Calculated properties

intermetallic HfRhPtIn, (100)-cut slab, ca. 8 Å thick, outermost indium exchanged for thallium / DFT (PBEsol) / average nearest-neighbor distance ⟨dNN⟩ 2.743 Å / distance between the outermost atomic planes 7.189 Å / dNN between a substituted site and the rest of the film 2.935 Å
ordered In0.2Al0.8Sb (No. 119) / PET-MAD-S 1.6 (machine-learned potential) / single-crystal elastic constant C44 32.92 GPa / Poisson's ratio (Voigt–Reuss–Hill average) 0.284 / theoretical Vickers hardness (Hv, empirical model) 3.744 GPa / polycrystalline longitudinal elastic wave velocity vl 4.264 km s⁻¹ / transverse wave speed cT in a polycrystalline solid 2.342 km s⁻¹ / Debye temperature (elastic) 248.7 K
Ba3CaRu2O9 (P63/mmc), neutral Ca-on-Ba antisite (site 1 of 2), 30-atom cell / PBEsol+DMFT (remark: not the ground state; doubtful: the result may owe much to the strain of another method's geometry) / largest persistent d-electron local moment in the paramagnet 1.607 Bohr magnetons / max. instantaneous d moment 2.154 Bohr magnetons
intermetallic IrNi3Cu2 (No. 164) / hybrid DFT (HSE06) (remark: doubtful) / atomic volume 12.3 Å3/atom
intermetallic Ba4CaAl5Sn (No. 187), Sn-site Pb (PbSn), 1/4 substitution / DFT (r2SCAN) (remark: doubtful) / electronic DOS in a window of about ±0.4 eV centered on the Fermi energy 0.303 states/eV per atom
calcium hafnium niobium nitride Ca4HfNb3N8 (No. 166), neutral N-site vacancy (VN) (next to 3 Ca and 3 Nb), 32 atoms per supercell / r2SCAN+SOC / electronic DOS in a window of about ±0.4 eV centered on the Fermi energy 0.309 states/eV per atom
platinum nickel germanide Pt5NiGe4 (No. 38) / MACE-MPA-0 (machine-learned potential) (remark: without LO-TO splitting) / highest phonon wavenumber at q = 0 (without LO–TO splitting) 237 cm⁻¹
SrTeH2F4 (P-1) / DFT (LDA) (remark: doubtful: it includes the strain energy of another functional's geometry) / ΔE_mix vs. C2/m SrTeF6 and C2/m SrTeH6 59.16 meV per atom
RhNbO4 (I41md), (110) surface, 11.9 Å film / mBEEF / electron affinity χ 5.94 eV
sodium silver chloride NaAg2Cl3 (No. 139) / DFT (PBEsol) / computed smallest direct gap 2.682 eV
MgSi2O5(001) slab (No. 63), d_slab = 4.8 Å / hybrid DFT (HSE06) / E_surf 0.92 J m-2
calcium copper silicide CaCu4Si3 (No. 123), neutral Si-site vacancy (VSi) (5-fold site), 32 atoms per supercell / r2SCAN+D3(BJ) / electronic DOS in a window of about ±0.4 eV centered on the Fermi energy 0.338 states/eV per atom
intermetallic Ta6Ni7(10-11) slab (No. 166), d_slab = 4.1 Å / DFT (r2SCAN) / workfunction 4.21 eV
Ti5TaAl6 (Cmmm), neutral Ti vacancy (next to 8 Al, 1 Ta and 3 Ti), 36-atom cell / optB88-vdW / electronic DOS in a window of about ±0.4 eV centered on the Fermi energy 0.815 states/eV per atom
intermetallic ZrPtGa (No. 190) / DFT (r2SCAN) / electronic DOS in a window of about ±0.4 eV centered on the Fermi energy 0.345 states/eV per atom
Sc5SiS4 (No. 87) / SCAN / computed E_gap 0.00 eV